{"compound": "gas-phase reaction Nb(OEt)5 + H2O → Nb(OH)(OEt)4 + EtOH", "method": "CCSD(T)//PBE0-D3(BJ)", "remark": "not checked against measurements", "reaction enthalpy ΔHr at T = 298 K [kJ/mol]": 14.4}
{"compound": "(2×1)-reconstructed Si(100) surface with each dimer atom capped by a single H", "system": "band of the Si-H stretch of SiH bonded to three Si (8 modes per cell), in-plane cell area of 1.2 nm²", "method": "PBEsol", "intensity-weighted centroid of the harmonic frequencies [cm-1]": 2098}